DFT results

triclinic Ir₃Ti₄ [P1̄], neutral V(Ir) defect (site 2 of 3), supercell of 28 atoms
functional: r2SCAN meta-GGA
mean outward NN displacement Δr around the defect: -0.034 angstrom
maximum host-atom displacement: 0.169 angstrom

orthorhombic AlGa₅Co₆ (010) surface [Cmmm], 18.1 Å slab
functional: HSE06 hybrid DFT
theoretical energy band gap: 0.0 eV

triclinic Ni₄Ca₃Sr₅ [P1]
functional: vdW-DF2
remark: doubtful: it includes the strain energy of another functional's geometry
Ca₂Ni–Sr₂Ni mixing energy (C2/m endmembers as reference): 7.570 meV atom⁻¹

Ni4Zn3Ge [I4/mmm]
functional: MACE-MPA-0 (machine-learned potential)
volume: 12 A^3/atom

monoclinic Sc₃SiTe₂ [C2/m], Sn(Si) defect, 1-in-6 replacement
functional: PET-OMAD-S (machine-learned potential)
energy of substitution: 0.4 eV

cubic V₃TiN₄ [Pm3̄m]
functional: SevenNet-l3i5 (machine-learned potential)
E_f: -1.2 eV/atom

tetragonal Pt₄V [I4/m]
functional: r2SCAN meta-GGA
length of lattice vector a: 6.186 angstrom
c-axis length: 3.859 angstrom
ρ_calc: 18.70 g/cm3
mean distance to the closest neighbouring atom: 2.715 angstrom
minimum atomic pair distance r_min: 2.712 angstrom

cubic BaF2 [Fm-3m]
functional: r2SCAN meta-GGA
length of lattice vector a: 6.195 angstrom
experimental value: a = 6.2 Å (cubic, 300 K)

orthorhombic FeGdC₂ (010) surface [Amm2], 13.5 Å slab
functional: r2SCAN meta-GGA
N(E) within ~0.2 eV of EF: 0.408 states/eV per atom
near-EF spin polarization: -9.93 %
maximum local spin moment: 7.008 μ_B

tetragonal In₆Rh₄La (100) surface [I4̄2m], 10.3 Å slab
functional: HSE06 hybrid DFT
N(E) within ~0.2 eV of EF: 0.470 states/eV per atom

rhombohedral Hf₈C₅N₃ [R3̄m]
functional: HSE06 hybrid DFT
N(E) within ~0.4 eV of EF: 0.167 states/eV per atom

Ta3Mo [Fm-3m], (110) surface, 9.2 Å film
functional: r2SCAN meta-GGA
N(E) within ~0.2 eV of EF: 0.990 states/eV per atom